[r²SCAN] trigonal InGaAl4As6 in No. 156, neutral Al vacancy (V_Al) (site 4 of 4), 48-atom supercell (remark: doubtful: the moment doesn't fit the electron count, so bands are partly filled on this k-mesh): net magnetic moment of the simulation cell (spin only) = 1.216 Bohr magnetons, maximum atom-resolved spin moment = 0.361 Bohr magnetons
[mBEEF] MgSiO3 ilmenite, Cr substituting for Mg (Cr_Mg), substituted fraction x = 1/8: net magnetic moment of the simulation cell (spin only) = 4 Bohr magnetons, maximum atom-resolved spin moment = 3.764 Bohr magnetons
[AM05] monoclinic Ti3SiO8 in No. 10, neutral Ti vacancy (V_Ti) (site 1 of 2), 48-atom supercell (remark: doubtful: the moment doesn't fit the electron count, so bands are partly filled on this k-mesh): net magnetic moment of the simulation cell (spin only) = 2.962 Bohr magnetons, maximum atom-resolved spin moment = 0.592 Bohr magnetons
[GGA-PBEsol] monoclinic Mg5VO6 in No. 12, F substituting for O (F_O) (site 2 of 2), substituted fraction x = 1/18: net magnetic moment of the simulation cell (spin only) = 9.926 Bohr magnetons, maximum atom-resolved spin moment = 2.525 Bohr magnetons
[DFT-LDA] Sr2AuSb in Fm-3m, neutral Au vacancy, 32-atom cell (remark: doubtful): net magnetic moment of the simulation cell (spin only) = 0.384 Bohr magnetons, maximum atom-resolved spin moment = 0.005 Bohr magnetons
[DFT-LDA] Zn2GeO4 in I41/amd, Bi substituting for Ge, 1 in 4 (remark: doubtful): net magnetic moment of the simulation cell (spin only) = 0.200 Bohr magnetons, maximum atom-resolved spin moment = 0.035 Bohr magnetons
[TASK] trigonal TiMnTe4 in No. 164, Nb substituting for Ti (Nb_Ti), substituted fraction x = 1/4 (remark: doubtful): net magnetic moment of the simulation cell (spin only) = 13.73 Bohr magnetons
[r2SCAN+D4] rhombohedral AgNO3 in No. 167, Hg substituting for Ag (Hg_Ag), substituted fraction x = 1/6: net magnetic moment of the simulation cell (spin only) = 1 Bohr magnetons, maximum atom-resolved spin moment = 0.345 Bohr magnetons